DFT results

Q: What does BLYP give for ζ-Fe2N-type divanadium carbide?
A: The longitudinal sound velocity is 8.06 km s⁻¹, the shear wave velocity is 4.33 km s⁻¹ and the Debye temperature is 641 K.
Experimentally, V2C (phase not stated) has a Debye temperature of 490 K (calorimetric, low-temperature specific heat).

Q: What does RPBE give for 1T-nickel ditelluride?
A: The longitudinal sound velocity is 2.72 km s⁻¹, the shear wave velocity is 1.43 km s⁻¹ and the Debye temperature is 143 K.

Task: estimate the PBE+D3 result for AuIn2 in Fm-3m.
Answer: longitudinal sound velocity 2.99 km s⁻¹, shear wave velocity 1.41 km s⁻¹ and Debye temperature 164 K
Experimentally, it has a Debye temperature of 187 K.

Q: What does optB88-vdW give for corundum-type vanadium sesquioxide in R-3c?
A: The longitudinal sound velocity is 8.23 km s⁻¹, the shear wave velocity is 4.39 km s⁻¹ and the Debye temperature is 676 K.
Measurements on V2O3 (R-3c) find a longitudinal speed of sound of 7.517 km/s (α-Al2O3 type (trigonal), single crystal, 273 K, Hill average, ultrasonic pulse), a transverse speed of sound of 4.058 km/s (α-Al2O3 type (trigonal), single crystal, 273 K, Hill average, ultrasonic pulse) and a Debye temperature of 621.3 K (α-Al2O3 type (trigonal), single crystal, 273 K, from elastic constants, from Hill average moduli, ultrasonic pulse).